Calculated properties

amorphous oxide with a metal composition of In:Ga:Zn = 5:1:3, O atom (bonded to 2 In, 1 Ga and 1 Zn; 2.97 Å from the defect) at an O vacancy with one H 3.0 Å away (charge -1; as H on metal; the missing O was bonded to 1 Ga and 2 Zn; the metals nearest to the vacant site are Ga at 1.6 Å, Zn at 1.7 Å, Zn at 2.0 Å, Zn at 3.0 Å and Zn at 3.2 Å); DFT-r2SCAN (remark: such values missed their lab check; a learned potential made the glass; it may ionize in a larger cell; metals trap two of the electrons, and in HSE06 such forms are almost never as stable as charge +1); ¹⁷O C_Q 2.13 MHz; quadrupolar asymmetry parameter ηQ 0.42